Simulation summary

Calculations on V$_3$HfN$_4$ (space group Pm$\bar{3}$m) with DFT (r2SCAN) yield a density of 8.445 g/cm³, a mean distance to the nearest neighbour of 2.119 Å, a lattice constant a of 4.239 Å, a mean distance from Hf to its 6 nearest neighbours of 2.119 Å and a mean distance from V to its 6 nearest neighbours of 2.119 Å.
With DFT (r2SCAN), we obtain for In$_5$AlZr$_{12}$N$_6$ (space group P$\bar{6}$2m) a density of 7.117 g/cm³, a mean distance to the nearest neighbour of 2.478 Å, a lattice constant a of 5.681 Å, a lattice constant c of 14.86 Å, a mean distance from In to its 12 nearest neighbours of 3.193 Å and a mean distance from Al to its 12 nearest neighbours of 3.173 Å.
Calculations on Al$_4$Sc$_4$GaYN$_{10}$ (space group C2) with DFT (r2SCAN) yield a density of 4.704 g/cm³, a mean distance to the nearest neighbour of 2.097 Å, a lattice constant a of 5.362 Å, a lattice constant b of 15.34 Å, a lattice constant c of 5.361 Å and a β of the conventional cell of 110.1 °.
With DFT (r2SCAN), we obtain for AgAu5O4 (space group C2/m) a density of 11.59 g/cm³, a mean distance to the nearest neighbour of 2.024 Å, a lattice constant a of 9.926 Å, a lattice constant b of 6.636 Å, a lattice constant c of 5.565 Å and a β of the conventional cell of 115.3 °.
Calculations on HfZrV2C3N (space group P2/m) with DFT (r2SCAN) yield a density of 8.233 g/cm³, a mean distance to the nearest neighbour of 2.160 Å, a lattice constant a of 5.453 Å, a lattice constant b of 3.147 Å, a lattice constant c of 10.08 Å and a β of the conventional cell of 100.4 °.
Calculations on Ti3SiO8 (space group Immm) with DFT (r2SCAN) yield a density of 4.249 g/cm³, a mean distance to the nearest neighbour of 1.854 Å, a lattice constant a of 5.805 Å, a lattice constant b of 6.336 Å, a lattice constant c of 6.369 Å and a mean distance from Ti to its 6 nearest neighbours of 1.956 Å.
Calculations on Cr4AgZnTe5Se3 (space group Cm) with DFT (r2SCAN) yield a density of 6.053 g/cm³, a mean distance to the nearest neighbour of 2.589 Å, a lattice constant a of 13.58 Å, a lattice constant b of 7.883 Å, a lattice constant c of 7.814 Å and a β of the conventional cell of 124.5 °.
Calculations on AuAg$_3$Cs$_6$I$_2$ (space group C2) with hybrid DFT (HSE06) yield a density of 3.704 g/cm³, a mean distance to the nearest neighbour of 3.837 Å, a lattice constant a of 9.515 Å, a lattice constant b of 16.52 Å, a lattice constant c of 9.510 Å and a β of the conventional cell of 109.5 °.
With DFT (r2SCAN), we obtain for AlGa$_2$B$_2$P$_5$ (space group Cm) a density of 3.451 g/cm³, a mean distance to the nearest neighbour of 2.093 Å, a lattice constant a of 12.02 Å, a lattice constant b of 3.565 Å, a lattice constant c of 8.809 Å and a β of the conventional cell of 119.1 °.
Calculations on Ce$_4$B$_3$C$_5$ (space group Pmm2) with DFT (r2SCAN) yield a density of 6.805 g/cm³, a mean distance to the nearest neighbour of 1.823 Å, a lattice constant a of 3.380 Å, a lattice constant b of 3.827 Å, a lattice constant c of 12.32 Å and a mean distance from Ce to its 11 nearest neighbours of 2.725 Å.
Calculations on MoZrTi$_2$Se$_6$S$_2$ (space group C2) with r²SCAN+rVV10 yield a density of 5.128 g/cm³, a mean distance to the nearest neighbour of 2.517 Å, a lattice constant a of 12.18 Å, a lattice constant b of 7.103 Å, a lattice constant c of 6.145 Å and a β of the conventional cell of 90.39 °.
Calculations on Mo$_3$Se$_3$STe$_2$ (space group Cm) with r²SCAN+rVV10 yield a density of 6.850 g/cm³, a mean distance to the nearest neighbour of 2.530 Å, a lattice constant a of 13.57 Å, a lattice constant b of 3.363 Å, a lattice constant c of 10.20 Å and a β of the conventional cell of 122.3 °.
With DFT (r2SCAN), we obtain for Al$_2$Cd$_5$ZnPt$_8$ (space group Amm2) a density of 14.51 g/cm³, a mean distance to the nearest neighbour of 2.747 Å, a lattice constant a of 5.871 Å, a lattice constant b of 5.872 Å, a lattice constant c of 14.89 Å and a mean distance from Zn to its 12 nearest neighbours of 2.857 Å.
With DFT-PBEsol, we obtain for Be$_8$Rb$_2$As$_5$P (space group P2/m) a density of 3.887 g/cm³, a mean distance to the nearest neighbour of 2.360 Å, a lattice constant a of 6.532 Å, a lattice constant b of 3.772 Å, a lattice constant c of 11.46 Å and a β of the conventional cell of 100.9 °.
With r²SCAN+rVV10, we obtain for SnPb3Se4 (space group C2/m) a density of 7.062 g/cm³, a mean distance to the nearest neighbour of 2.747 Å, a lattice constant a of 14.24 Å, a lattice constant b of 8.232 Å, a lattice constant c of 9.712 Å and a β of the conventional cell of 119.3 °.
With hybrid DFT (HSE06), we obtain for Zr$_3$Pb$_2$BaO$_9$ (space group C2) a density of 7.298 g/cm³, a mean distance to the nearest neighbour of 2.135 Å, a lattice constant a of 10.21 Å, a lattice constant b of 5.986 Å, a lattice constant c of 7.219 Å and a β of the conventional cell of 90.12 °.
With DFT-PBEsol, we obtain for BiBaSb (space group C2/c) a density of 7.757 g/cm³, a mean distance to the nearest neighbour of 3.452 Å, a mean distance from Bi to its 6 nearest neighbours of 3.294 Å and a mean distance from Sb to its 6 nearest neighbours of 3.275 Å.
Calculations on Hg$_3$ZnS$_2$TeSe (space group Imm2) with DFT (r2SCAN) yield a density of 7.091 g/cm³, a mean distance to the nearest neighbour of 2.530 Å, a lattice constant a of 8.498 Å, a lattice constant b of 8.565 Å, a lattice constant c of 12.07 Å and a mean distance from Zn to its 4 nearest neighbours of 2.490 Å.
Calculations on In$_2$Cu$_3$Pd$_4$ (space group C2/m) with DFT (r2SCAN) yield a density of 10.46 g/cm³, a mean distance to the nearest neighbour of 2.643 Å, a lattice constant a of 8.193 Å, a lattice constant b of 4.092 Å, a lattice constant c of 8.181 Å and a β of the conventional cell of 101.8 °.
With DFT (r2SCAN), we obtain for CaSr$_3$Ba$_4$Te$_8$ (space group R$\bar{3}$m) a density of 4.841 g/cm³, a mean distance to the nearest neighbour of 3.376 Å, a lattice constant a of 9.681 Å, a lattice constant c of 23.75 Å, a mean distance from Sr to its 6 nearest neighbours of 3.368 Å and a mean distance from Ca to its 6 nearest neighbours of 3.312 Å.
Calculations on PdAg$_5$Sc$_2$In$_4$ (space group I4mm) with DFT (r2SCAN) yield a density of 8.358 g/cm³, a mean distance to the nearest neighbour of 2.922 Å, a lattice constant a of 5.091 Å, a lattice constant c of 18.32 Å, a mean distance from Pd to its 8 nearest neighbours of 2.929 Å and a mean distance from Ag to its 8 nearest neighbours of 2.969 Å.
Calculations on Nb2VRu6Zn3 (space group Immm) with DFT (r2SCAN) yield a density of 10.21 g/cm³, a mean distance to the nearest neighbour of 2.598 Å, a lattice constant a of 4.307 Å, a lattice constant b of 6.088 Å, a lattice constant c of 12.90 Å and a mean distance from Nb to its 8 nearest neighbours of 2.665 Å.
Calculations on AuSn$_3$Ta$_{12}$ (space group Fm$\bar{3}$) with DFT (r2SCAN) yield a density of 15.42 g/cm³, a mean distance to the nearest neighbour of 2.709 Å, a lattice constant a of 10.55 Å, a mean distance from Sn to its 12 nearest neighbours of 2.943 Å and a mean distance from Au to its 12 nearest neighbours of 2.962 Å.
Calculations on Pt4Sn3GeSe4 (space group P1) with hybrid DFT (HSE06) yield a density of 10.50 g/cm³, a mean distance to the nearest neighbour of 2.555 Å, a lattice constant a of 6.198 Å, a lattice constant b of 6.225 Å, a lattice constant c of 6.250 Å and a mean distance from Sn to its 4 nearest neighbours of 2.622 Å.